r²SCAN+rVV10//rev-vdW-DF2 gives solid Hg(S2CNMe2)2 (C2/c molecular crystal with 2 formula units in the primitive unit cell) (remark: the same calculation in rev-vdW-DF2 missed its lab check on differences between like compounds; the molecule's bonding changes as it leaves the crystal) a vibrationless sublimation energy Δ_subE at 0 K of 168.8 kJ/mol and a subl. enthalpy (298 K) of 164.7 kJ/mol. rev-vdW-DF2//r²SCAN+rVV10 predicts that the reaction Mg-O-H* + ZnEt2 → Mg-O-ZnEt* + C2H6 (next cycle's ligand exchange; following O-H* + MgCp2 → O-Mg(C5H5)* + CpH and then O-Mg(C5H5)* + H2O → O-Mg(OH)* + CpH; the grafted Mg is bonded to two O and one OH of the surface) on (101) face of α-cristobalite (SiO2) bearing 4.9 single silanols (≡Si–OH) per square nanometre (simulation cell of area 1.63 nm²) (remark: r2SCAN+rVV10 missed its lab check on barriers; other bonds change too; the starting surface has a lower form) has a forward barrier from the adsorbed state of 0.21 eV, a transition state energy ETS referenced to the non-interacting reactants of -0.62 eV, a backward activation energy from the adsorbed product complex of 1.55 eV and an effective barrier with desorption included (largest climb from any state to a later one along the reaction path) of 0.21 eV.